First-principles data

crystal; symmetry; theory; result
ordered Cd0.25Zn0.75S; P-43m, No. 215; the study of doping limits (r²SCAN+rVV10, against HSE06's band edges); "p-type doping limit above the VBM -0.21 eV; CBM energy minus n-type Fermi-level pinning energy 0.00 eV"
Cs3TiS3; Cmce, No. 64; the study of doping limits (r²SCAN, against HSE06's band edges); p-type doping limit above the VBM -0.78 eV